DFT results

beta1-Cu3Al, dilute Na solute
functional: r2SCAN
heat of solution of Na: 1.67 eV
heat of solution of Na at saturation: 1.67 eV
change of volume by one atom of Na: 5.1 Å³